{"compound": "Co2Fe2NiPt", "space_group": "Amm2, No. 38", "system": "(010) surface, film 5.5 angstroms in thickness", "method": "DFT (PBEsol)", "magnetic moment [μB per atom]": 1.79}
{"compound": "eta-CFe2", "system": "(001) surface, film 7.0 angstroms in thickness", "method": "DFT (PBEsol)", "magnetic moment [μB per atom]": 1.15}
{"compound": "Fe3Si", "space_group": "Fm-3m, No. 225", "system": "(110) surface, film 3.9 angstroms in thickness", "method": "DFT (PBEsol)", "magnetic moment [μB per atom]": 1.61}
{"compound": "CdCl2-type Cl2Co", "space_group": "R-3m, No. 166", "method": "LAK", "magnetic moment [μB per atom]": 1.00}
{"compound": "CdCl4Ni", "space_group": "C2/m, No. 12", "method": "r2SCAN+rVV10", "magnetic moment [μB per atom]": 0.33}
{"compound": "ClOV", "space_group": "Pmmn, No. 59", "system": "two-dimensional crystal, 1 monolayer", "method": "LDA+U", "magnetic moment [μB per atom]": 0.67}
{"compound": "Be2CoMn", "space_group": "Fm-3m, No. 225", "system": "(110) surface, film 3.7 angstroms in thickness", "method": "optB88-vdW", "magnetic moment [μB per atom]": 0.98}
{"compound": "CsMnP", "space_group": "P4/nmm, No. 129", "system": "(100) surface, film 3.8 angstroms in thickness", "method": "DFT (PBEsol)", "magnetic moment [μB per atom]": 0.91}